r²SCAN+rVV10 gives the (010) facet of MgCd2Te3 in Cc, #9 (top layer MgCdTe2, then Cd2Te2, from the bulk band edges) a conduction band minimum below the vacuum level of 3.91 eV.
HSE06 predicts that Li_{Cd} in MgCd2ZnTe4 in I-4, #82 (site 2c at 0 0.5 0.25) has an E(−/0) - E_VBM of 0.10 eV and an E_CBM - E(−/0) of 2.04 eV.
r2SCAN predicts that Ca on Zr's site next to Sc on Zr's site in monoclinic ZrO2 in P21/c (remark: the host may rearrange around Ca_Zr–Sc_Zr(-1); the host may rearrange around Ca_Zr(0)) has a binding energy ((Ca_{Zr}-Sc_{Zr})⁻ from Ca_{Zr}⁰ + Sc_{Zr}⁻, positive = bound) of 0.45 eV.
r2SCAN predicts that the (110) surface of GdBe13 in Fm-3c (ending in Be over 2 Be) has an average surface stress (fxx + fyy)/2 (positive in tension) of 0.6 N/m.
r2SCAN predicts that the (101) facet of NdRu2Ge2 in I4/mmm, #139 (top layer a half layer of Nd, then Ru) has a perpendicular relaxation of the outermost neodymium atoms away from the slab's central plane of -0.36 angstrom.
r²SCAN+rVV10 predicts that the (101) surface of NaH2AsO4·H2O in P21/m (ending in half a plane of H over 2 O, from the bulk band edges) has a valence band maximum below the vacuum level of 7.56 eV.
r²SCAN+rVV10 with HSE06 band edges predicts that Va_{F} in vanadium oxytrifluoride (VOF3) in P2_1/c, #14 (site 4e at 0.41 0.61 0.81) (remark: further charges may be stable) has a FWHM at 300 K of the luminescence from hole capture by a centre of charge 0 of 0.57 eV.
r²SCAN with HSE06 band edges predicts that H_{i} in cristobalite-type boron arsenate has an E(0/+) - E_VBM of 4.30 eV, an E_CBM - E(0/+) of 2.56 eV, an E(−/0) - E_VBM of 4.36 eV and an E_CBM - E(−/0) of 2.51 eV.
r2SCAN predicts that the (10-11) facet of Rb4Au7Sn2 in R-3m, #166 (top layer a half layer of Au, then RbAu) has an average surface stress (fxx + fyy)/2 (positive in tension) of 0.4 N/m.
r²SCAN with HSE06 band edges gives N_{O} in CaSc2TiO6 in R3, #146 (site 9b at 0.02 0.33 0.12, in the growth that favours it most) a formation energy in the +3 charge state with the Fermi level at the valence band maximum of -3.02 eV, a formation energy in the +2 charge state with the Fermi level at the valence band maximum of -1.32 eV, a formation energy in the 0 charge state with the Fermi level at the valence band maximum of 2.40 eV and a formation energy in the -1 charge state with the Fermi level at the valence band maximum of 4.36 eV.
r²SCAN+U gives the (11-1) facet of FeSbO2F2 in C2/c, #15 (top layer F, then Sb) an average surface stress (fxx + fyy)/2 (positive in tension) of 0.3 N/m.
r2SCAN predicts that the (110) facet of Ca5Pd2In in I4/mcm, #140 (top layer a half layer of Ca4Pd2, then Pd) has a perpendicular relaxation of the outermost calcium atoms away from the slab's central plane of -0.28 angstrom and a perpendicular relaxation of the outermost palladium atoms away from the slab's central plane of -0.33 angstrom.